First-principles data

Q: What does r2SCAN+rVV10 give for Cu2Ni3Ge2 (space group R-3m)?
A: The formation enthalpy is -0.14 eV/atom.

Q: What does r2SCAN+SOC give for AgF8La2 (space group C2/m) (remark: doubtful: it includes the strain energy of another functional's geometry)?
A: The formation enthalpy is -3.50 eV/atom.

Task: estimate the HSE06 result for Cu2HgSiTe4 (space group Pmn2_1).
Answer: formation enthalpy -0.24 eV/atom

Task: estimate the vdW-DF result for IrNiY2 (space group P2_1/m) (remark: doubtful: it includes the strain energy of another functional's geometry).
Answer: formation enthalpy -0.75 eV/atom

Task: estimate the PET-OMat-S (machine-learned potential) result for In2TaTi3 (space group P4/mmm).
Answer: formation enthalpy -0.13 eV/atom

Q: What does HSE06 give for Ni5RuTa2 (space group Cmmm)?
A: The formation enthalpy is -0.31 eV/atom.

Task: estimate the HSE06 result for SrIrBN (space group P4/nmm) (remark: doubtful: it includes the strain energy of another functional's geometry).
Answer: formation enthalpy -0.76 eV/atom

Q: What does GAM give for Ge4Zn2O4BrCl3 (space group P1) (remark: doubtful: it includes the strain energy of another functional's geometry)?
A: The formation enthalpy is -1.01 eV/atom.

Task: estimate the PET-OMAD-S (machine-learned potential) result for LaSi3Ta (space group P6_3/mmc).
Answer: formation enthalpy -0.61 eV/atom

Task: estimate the r2SCAN result for CaO4 (space group P2/m) (remark: doubtful: it includes the strain energy of another functional's geometry).
Answer: formation enthalpy -1.05 eV/atom

Q: What does LDA give for Mg3YZn3 (space group P6_3/m) (remark: doubtful: it includes the strain energy of another functional's geometry)?
A: The formation enthalpy is -0.16 eV/atom.

Q: What does PBEsol give for Pb3Se2Te (space group P2/m)?
A: The formation enthalpy is -0.47 eV/atom.

Q: What does HSE06+D3(BJ) give for HfSe3TeTi (space group Pm) (remark: doubtful: it includes the strain energy of another functional's geometry)?
A: The formation enthalpy is -1.25 eV/atom.

Q: What does PBEsol give for Hg8MgCdSe8Te2 (space group C2)?
A: The formation enthalpy is -0.29 eV/atom.

Q: What does PBEsol+D3(BJ) give for La3Au3As2PH3 (space group R3)?
A: The formation enthalpy is -0.87 eV/atom.

Q: What does r2SCAN give for MgHg2Se2S (space group P1)?
A: The formation enthalpy is -0.66 eV/atom.

Task: estimate the r2SCAN result for Ag7Cu2 (space group P-31m).
Answer: formation enthalpy 0.08 eV/atom

Task: estimate the PBEsol result for Mg2SeTe (space group I-42d).
Answer: formation enthalpy -1.01 eV/atom

Q: What does BEEF-vdW give for As8Au3Ni (space group R-3) (remark: doubtful: it includes the strain energy of another functional's geometry)?
A: The formation enthalpy is 0.03 eV/atom.

Q: What does PET-MAD-S 1.6+D3(BJ) (machine-learned potential) give for AgF4Sc (space group P2_1/c)?
A: The formation enthalpy is -3.22 eV/atom.

Q: What does SevenNet-0 (machine-learned potential) give for Sc6ReO12 (space group R-3)?
A: The formation enthalpy is -3.17 eV/atom.

Task: estimate the PBEsol result for AgCu3S8Si2Zn2 (space group P1).
Answer: formation enthalpy -0.56 eV/atom

Q: What does MACE-MPA-0 (machine-learned potential) give for InMg3Pd2 (space group P4/mmm)?
A: The formation enthalpy is -0.54 eV/atom.

Q: What does PBEsol give for CdMgS2SeZn (space group C2)?
A: The formation enthalpy is -0.89 eV/atom.

Task: estimate the HSE06 result for Mg2Cd2HgTe5 (space group Imm2).
Answer: formation enthalpy -0.71 eV/atom

Measurements on O3V2 (R-3c) find a formation enthalpy of -1228 kJ/mol (298 K).
Q: What does PBEsol give for corundum-type O3V2 (remark: doubtful)?
A: The formation enthalpy is -2.40 eV/atom.

Q: What does rMS-RPBEl give for BaSrHg4 (space group F-43m) (remark: doubtful: it includes the strain energy of another functional's geometry)?
A: The formation enthalpy is -0.44 eV/atom.

Task: estimate the TPSS result for Ta2NbVW2Mo2 (space group Cmcm) (remark: doubtful: it includes the strain energy of another functional's geometry).
Answer: formation enthalpy -0.09 eV/atom

Task: estimate the PBEsol result for Cs3K2RbS6 (space group Imm2).
Answer: formation enthalpy -0.96 eV/atom

Q: What does AM05 give for AlAuGaMnRh2Ti2 (space group I2_12_12_1) (remark: doubtful: it includes the strain energy of another functional's geometry)?
A: The formation enthalpy is -0.65 eV/atom.

Q: What does PBEsol give for LuBiO4 (space group C2/c)?
A: The formation enthalpy is -2.05 eV/atom.

Task: estimate the r2SCAN+D3(BJ) result for Hf2TaS3Te3 (space group Cm).
Answer: formation enthalpy -1.20 eV/atom